{"formula": "yttrium platinum borocarbide (YPt2B2C)", "sg": "I4/mmm", "xc": "r2SCAN", "formation energy [eV/atom]": -0.70}
{"formula": "Sn10In12Mg2PTe23", "sg": "Imm2", "xc": "r2SCAN", "formation energy [eV/atom]": -0.35}
{"formula": "Nb3CsO8", "sg": "Cmcm", "xc": "HSE06", "formation energy [eV/atom]": -2.72}
{"formula": "Al2C", "sg": "R-3m", "xc": "r2SCAN", "formation energy [eV/atom]": -0.03}
{"formula": "ScFeTe", "sg": "F-43m", "xc": "r2SCAN", "formation energy [eV/atom]": -0.39}
{"formula": "strontium fluoroberyllate (SrBeF4)", "sg": "I41/amd", "xc": "r2SCAN", "formation energy [eV/atom]": -3.90}
{"formula": "magnesium selenide (MgSe)", "sg": "P63/mmc", "xc": "r2SCAN", "formation energy [eV/atom]": -1.46, "expt.": "MgSe (rocksalt, Fm-3m): formation enthalpy = -272.3 kJ/mol (298 K)"}
{"formula": "MgBiCsTeO6", "sg": "P312", "xc": "r2SCAN+rVV10", "formation energy [eV/atom]": -1.69}
{"formula": "Co7Ge4", "sg": "Cm", "xc": "r2SCAN", "formation energy [eV/atom]": 0.04}
{"formula": "V2La2BaO7", "sg": "I4/mmm", "xc": "r2SCAN", "formation energy [eV/atom]": -3.23}
{"formula": "Y4CaN4", "sg": "I4/m", "xc": "r2SCAN", "formation energy [eV/atom]": -1.64}
{"formula": "cadmium pyroniobate (Cd2Nb2O7)", "sg": "Fd-3m", "xc": "r2SCAN", "formation energy [eV/atom]": -2.35}
{"formula": "KRhSe2", "sg": "R-3m", "xc": "HSE06", "formation energy [eV/atom]": -0.93}
{"formula": "Ta15ZnSi6N24", "sg": "P-62m", "xc": "r2SCAN", "formation energy [eV/atom]": -1.21}
{"formula": "SnMgI4", "sg": "P-3m1", "xc": "r2SCAN", "formation energy [eV/atom]": -0.86}
{"formula": "ordered Hf0.875Ti0.125O2", "sg": "P1", "xc": "r2SCAN", "formation energy [eV/atom]": -3.70}
{"formula": "Cd9Au2PtPd6", "sg": "Cmmm", "xc": "r2SCAN", "formation energy [eV/atom]": -0.39}
{"formula": "gallium phosphate (GaPO4)", "sg": "Pna21", "xc": "HSE06", "formation energy [eV/atom]": -2.24, "expt.": "GaPO4 (trigonal, P3121): formation enthalpy = -1413 kJ/mol"}
{"formula": "Tl2Ca11Co3(SeO3)16", "sg": "C2", "xc": "r2SCAN+U", "formation energy [eV/atom]": -1.77}
{"formula": "Ca16Si3Sb2Te7", "sg": "P1", "xc": "r2SCAN+rVV10", "formation energy [eV/atom]": -1.32}
{"formula": "GaMoO4", "sg": "C2/m", "xc": "r2SCAN", "formation energy [eV/atom]": -2.02}
{"formula": "titanium dioxide (TiO2)", "sg": "C2/m", "xc": "PBEsol", "formation energy [eV/atom]": -3.10, "expt.": "TiO2 (phase not stated): formation enthalpy = -944.7 kJ/mol (298 K)"}
{"formula": "Zr4Ru7As6", "sg": "Im-3m", "xc": "revTPSS", "formation energy [eV/atom]": -0.77}
{"formula": "La5Ba2As3S4", "sg": "R3m", "xc": "r2SCAN", "formation energy [eV/atom]": -2.19}